Crystal; Space group; Case; Theory; Remark; Result; experimental value
triclinic ZnInAlSe₃Te; P1; -; PET-OMAD-S (machine-learned potential); -; cell volume per atom 26.5 Å³/atom; -
trigonal Ga₃BP₃Sb; P3m1; -; N12; -; cell volume per atom 19.4 Å³/atom; -
hexagonal yttrium dialuminide (YAl₂); P6/mmm; -; PBEsol; without LO-TO splitting; highest Γ-point phonon frequency 366 cm-1; -
Te3SeO8; Ama2; -; r²SCAN+D4; doubtful: the cell and its end members may not have kept one structure; ΔE_mix vs. P42/mbc SeO₂ and P42/mbc TeO₂ -0.537 meV per atom; -
orthorhombic Fr₂Cu₂TiTe₄; C222; -; r²SCAN; -; "lattice parameter along the a axis 6.229 Å; lattice parameter b 15.72 Å; cell parameter along the c axis 6.229 Å; density 6.161 g cm⁻³; average nearest-neighbor distance ⟨d_NN⟩ 2.923 Å; mean bond length at the Cu site for 4-fold coordination 2.636 Å"; -
monoclinic NbWSe₄; P2/m; lattice fixed to that of NbWS₄; PBEsol; -; density of states within about 0.2 eV of the Fermi energy 0.519 states/eV per atom; -
thortveitite-type scandium disilicate; -; (001) plane strained biaxially by +2.4%; PBEsol; -; "lowest q = 0 optical phonon frequency ν_opt (minus sign if imaginary) 133.6 cm-1; average ε_∞ 3.613; n_avg (long-wavelength limit, mean over directions) 1.901"; unstrained Sc2Si2O7 (thortveitite, C2/m): refractive index = 1.793 (single crystal, at 589 nm, middle principal value)
trigonal NiCuSn₂; P-3m1; -; PBEsol; -; cell volume per atom 17.4 Å³/atom; -
Na2CdSiSe4; I-4; -; r²SCAN-L; -; E_form -0.87 eV/atom; -
IrAg2Co3; P2/m; -; SevenNet-l3i5 (machine-learned potential); -; "polycrystalline shear modulus in the Voigt-Reuss-Hill approximation 49.87 GPa; Young's modulus E in the Hill approximation 135.2 GPa; VRH Poisson's ratio 0.356; longitudinal wave speed c_L in a polycrystal 4.372 km/s; isotropic aggregate V_S 2.070 km/s; Debye temperature (elastic) 288.4 K"; -
tetragonal RhPd₅; P4/mmm; -; r²SCAN+D3(BJ)-ATM; -; cell volume per atom 14.6 Å³/atom; -
hexagonal NaAgF₂; P6₃/mmc; -; PBEsol; -; imaginary refractive index (193 nm) 0.701; -
BeCdSe2; Pmn21; -; PET-OMat-S (machine-learned potential); -; K_0 54 GPa; -
tetragonal NbPd₂Al₃; P4/mmm; -; r²SCAN; -; "density of states within about 0.2 eV of the Fermi energy 0.302 states/eV per atom; isotropically averaged Drude plasma energy 5.003 eV; ab-plane unscreened plasma frequency 4.883 eV; c-axis Drude plasma frequency 5.236 eV; ρ_0λ averaged over transport directions 14.22 10⁻¹⁶ Ω m²; ρ_0λ within the basal plane 14.77 10⁻¹⁶ Ω m²"; -
trigonal SrMn₂F₆; P-31m; -; HSE06; -; "polycrystalline shear modulus in the Voigt-Reuss-Hill approximation 24.36 GPa; Young's modulus E in the Hill approximation 64.90 GPa; C11 103.3 GPa; C12 56.51 GPa; C13 51.69 GPa; C33 69.39 GPa"; -
trigonal RuPt₂; P-3m1; -; HSE06; doubtful: it includes the strain energy of another functional's geometry; E_form 0.04 eV/atom; -